First-principles data

crystal  symmetry  method  remark  average distance from the In site to its first coordination shell [Å]
ordered In2S1.5Te1.5  C2/m  PBE+D3(BJ)  doubtful: the result may have an error that comes from the set-up or the analysis  2.767
InB2N2Sb  Cm  DFT (PBEsol)  -  2.182